Q: What does optB88-vdW//r²SCAN+rVV10 give for the reaction O-H* + HfCl4 → O-HfCl3* + HCl at a full inhibitor layer of isopropanol (bound by iPrOH + OH* → C3H7O* + H2O; 5.0 per nm²) on amorphous HfO2 surface bearing 6.7 OH groups per nm² (supercell area of 1.19 nm²) (remark: not checked against measurements; includes a rearrangement of the surface; one patch of a glass that a learned potential made; other bonds change too)?
A: The reaction energy (from the separated reactants to the adsorbed products) is -0.86 eV and the reaction energy (from the separated reactants to the separated products) is -0.48 eV.

Task: estimate the transition-state theory on r²SCAN+rVV10 result for the reaction 2 C8H17S* → C16H34S* + S* at a full inhibitor layer of 1-octanethiol (bound by OctSH → C8H17S* + ½ H2; 5.6 per nm²) on bare TiN(100) slab (supercell area of 1.78 nm²) (remark: this method missed its lab check on layers' densities and losses; a higher saddle may lie on the way; other bonds change too; the products may lie far above their lowest places; with estimated vibrations).
Answer: log10 of the reverse rate constant in s⁻¹ (250 °C) 2.5

Q: What does transition-state theory on ωB97M-V//r²SCAN+rVV10 give for the reaction HfCp(NMe2)3 → Hf(C5H5)(NMe2)2* + NMe2* (opening one of the surface's Si-O bonds; HfCp(NMe2)3 = (cyclopentadienyl)tris(dimethylamido)hafnium) on α-cristobalite SiO2(101) with 4.9 Si-H per nm² (1.63 nm² cell, gas at 10 Pa) (remark: r2SCAN+rVV10 missed its lab check on sticking probabilities; a lower path may exist; with estimated vibrations)?
A: The log10 of the rate constant of the reaction from the adsorbed state in s⁻¹ (250 °C) is -14.7.

Q: What does transition-state theory on optB88-vdW//r²SCAN+rVV10 give for the reaction [C4H11O3Si]H* + HfCp(NMe2)3 → [C4H11O3Si]Hf(C5H5)(NMe2)2* + HNMe2 (HfCp(NMe2)3 = (cyclopentadienyl)tris(dimethylamido)hafnium) at a full inhibitor layer of butyltrihydroxysilane (bound by Si(nBu)(OH)3 → SiC4H11O3* + ½ H2; 5.4 per nm²) on bare (110) face of tungsten (1.48 nm² surface unit cell, gas-phase pressure of 10 Pa) (remark: not checked against measurements; from a constrained structure, not a true saddle; with estimated vibrations)?
A: The Arrhenius activation energy of the reaction from the adsorbed state (250 °C) is 5.19 eV, the log10 of the rate constant of the reaction from the adsorbed state in s⁻¹ (250 °C) is -41.8 and the log10 of the reaction probability per collision (250 °C) is -54.6.

Task: estimate the transition-state theory on r²SCAN+rVV10 result for RuO4 adsorbed on a full inhibitor layer of diethyl sulfide (bound by Et2S → C2H5S* + C2H5*; 2.5 per nm²) on bare (0001) face of ruthenium (supercell area of 1.57 nm²) (remark: not checked against measurements; the adsorbed precursor has a lower state, perhaps behind a barrier; the inhibitors move aside, over an unknown barrier; with estimated vibrations).
Answer: log10 of the prefactor of molecular desorption in s⁻¹ (250 °C) 17.7